DFT results

Formula; Case; Functional; Remark; Isotropic ¹¹⁹Sn hyperfine coupling a [MHz]; Axial ¹¹⁹Sn hyperfine coupling b (A∥ = a + 2b) [MHz]
rutile SnO2; O-site vacancy, charge +1, spin 1/2, about C2v symmetry, nucleus: Sn with 5 O at 2.01 to 2.06 Å, with the most spin, mean of 2 alike; DD-PBE0 on HSE06 geometries; the isotropic part lacks core polarization; -2671; -70.4